First-principles data

(100) surface of TiN, initially bare, with 22.4 oxygen atoms added per square nanometer, recoil ejection of O from the surface, outermost O atom with 2 O-Ti bonds to the surface, 9.905 eV recoil along the outward surface normal, 0.71 nm² cell, 0 K, single trajectory | r2SCAN molecular dynamics | upward displacement of the O atom at 5.1 fs 0.54 angstrom | upward displacement of the O atom at 11.27 fs 1.06 angstrom | upward displacement of the O atom at 18.16 fs 1.50 angstrom | upward displacement of the O atom at 28.89 fs 2.03 angstrom | upward displacement of the O atom at 42.97 fs 2.56 angstrom | upward displacement of the O atom at 59.72 fs 3.06 angstrom
bare bixbyite In2O3(111), recoil ejection of O from the surface, 7.58 eV primary knock-on atom O, 1.36 Å deeper than the outermost atom, 4 O–In bonds to the slab, directed along the normal toward vacuum, 1.78 nm² cell, 0 K, one simulation | r2SCAN molecular dynamics | upward displacement of the O atom at 5.68 fs 0.54 angstrom | upward displacement of the O atom at 11.63 fs 1.08 angstrom | upward displacement of the O atom at 17.13 fs 1.52 angstrom | upward displacement of the O atom at 25.12 fs 2.04 angstrom | upward displacement of the O atom at 35.67 fs 2.56 angstrom | upward displacement of the O atom at 48.65 fs 3.06 angstrom
W(110) surface with θ_O = 0.5 ML in threefold hollow sites and (2×1) order, recoil ejection of O from the surface, one trajectory, outermost O atom with 3 O-W bonds to the surface given 8.207 eV at 25° from the outward surface normal, random unshadowed azimuth, cell area 1.13 nm², T = 0 K | r2SCAN molecular dynamics | upward displacement of the O atom at 6.62 fs 0.56 angstrom | upward displacement of the O atom at 13.71 fs 1.03 angstrom | upward displacement of the O atom at 25.24 fs 1.54 angstrom | upward displacement of the O atom at 40.36 fs 2.01 angstrom | upward displacement of the O atom at 61.8 fs 2.51 angstrom | upward displacement of the O atom at 88.57 fs 3.05 angstrom